DFT results

Compound & Space group & Case & Method & Computed band gap [eV] \\
\hline
In3GaAsSb3 & Pmm2 & - & r²SCAN & 0.00 \\
SnSiO4 & C2 & +2.4% biaxial (010) strain at constant perpendicular cell length & GGA-PBE & 2.34 \\
InGaPAs & Cm & - & PBE0 & 1.67 \\
HfZr3Se8 & P-43m & at 1 GPa & LDA & 0.35 \\